We ran DFT-PBEsol on the (100) surface of ZrSi2 (space group Cmcm) (9.2 Å film) and found that its surface energy γ is 2.2 J m⁻².
We ran DFT-r2SCAN on the (100) surface of KCdAs (space group P4/nmm) (11.3 Å film) and found that its surface energy γ is 0.5 J m⁻².
When the FeAuZn (001) surface (space group P4/nmm) (film 9.5 angstroms in thickness) is calculated with DFT-r2SCAN, the surface energy γ is 1.0 J m⁻².
When the (010) surface of MoSi3C4 (space group Cm) (7.7 Å film) is calculated with MS-PBEl (remark: doubtful: it includes the strain energy of another functional's geometry), the surface energy γ is 2.1 J m⁻².
When the scandium(III) selenide (001) surface (space group Fddd) (film 17.1 angstroms in thickness) is calculated with N12 (remark: doubtful: it includes the strain energy of another functional's geometry), the surface energy γ is 0.3 J m⁻².
We ran vdW-DF3-opt1 on the Ti5Te4 (101) surface (space group I4/m) (film 10.3 angstroms in thickness) (remark: doubtful: it includes the strain energy of another functional's geometry) and found that its surface energy γ is 1.4 J m⁻².
We ran DFT-r2SCAN on the La3Pd (100) surface (space group Pnma) (film 3.6 angstroms in thickness) and found that its surface energy γ is 1.0 J m⁻².
We ran DFT-r2SCAN on the Ti2Co2Al (100) surface (space group P4/mbm) (film 10.1 angstroms in thickness) and found that its surface energy γ is 2.3 J m⁻².
When the (110) surface of V5Al4 (space group I4/mmm) (18.4 Å film) is calculated with DFT-HSE06 (remark: doubtful: it includes the strain energy of another functional's geometry), the surface energy γ is 1.9 J m⁻².
We ran r2SCAN+SOC on the (010) surface of Ir5Pt (space group Cmmm) (5.8 Å film) (remark: doubtful: it includes the strain energy of another functional's geometry) and found that its surface energy γ is 3.2 J m⁻².
We ran DFT-r2SCAN on the barium metavanadate (010) surface (space group C2/m) (film 7.5 angstroms in thickness) and found that its surface energy γ is 0.3 J m⁻².
We ran mBEEF on the W2Pt3Pd (110) surface (space group Pmm2) (film 6.8 angstroms in thickness) (remark: doubtful: it includes the strain energy of another functional's geometry) and found that its surface energy γ is 2.1 J m⁻².